We ran r2SCAN ΔSCF on r2SCAN+rVV10 geometries on a C atom (in C4H10Ga; bonded to 3 H and C; 2.0 Å above the adsorbate-free surface's top heavy atom) of the adsorbed product of the step O-H* + GaEt3 → O-GaEt2* + C2H6 on hydroxylated m-HfO<sub>2</sub>(-111) slab with 2.3 singly coordinated and 2.3 bridge-bonded OH groups per nm² of surface (surface coverage 0.76 nm⁻²) (remark: its lab check passed, but had no case like this; the product may have lower forms) and found that its core-level C 1s binding energy (from the vacuum level of the adsorbate-free surface, calibrated to one measured line) is 289.54 eV. When a Zn atom (bonded to 4 O; 3.52 Å from the defect) at an O vacancy (charge 0; the missing O was bonded to 2 Ga and 2 Zn; nearest metals Ga at 1.3 Å, Zn at 1.8 Å, Zn at 2.0 Å, Ga at 2.4 Å and Ga at 3.2 Å) in amorphous multicomponent oxide with In, Ga and Zn cations in a mole ratio of 1:2:1 is calculated with HSE06 on r2SCAN geometries (remark: such values missed their lab check; a learned potential made the glass; includes a lasting rearrangement of the glass), the quadrupole coupling C_Q of ⁶⁷Zn is 12.4 MHz. When Tc on In's site in bixbyite In2O3 (Ia-3) (charge +2, spin 1, on the In site with 6 O at a mean 2.19 Å, about C2 symmetry, nucleus: Tc with 6 O at 1.90 to 2.13 Å, part of the defect and with the most spin) is calculated with DD-PBE0 on HSE06 geometries (remark: not checked against measurements), the quadrupole coupling eQVzz/h of ⁹⁹Tc is 41.0 MHz. When a Mo atom (bonded to 2 O and 2 Cl, and to 2 Pt of the surface) of intact adsorbed MoO2Cl2 on clean Pt(111) surface (surface coverage 0.94 nm⁻²) is calculated with RPBE ΔSCF on r2SCAN+rVV10 geometries (remark: its lab check passed, but had no case like this; partly dissociated, with a bond stretched by over 18%; its calibration, in a metal, may not carry over; less sure for a transition metal in a compound), the core-level Mo 3d5/2 binding energy (from the Fermi level, calibrated to one measured line) is 229.62 eV.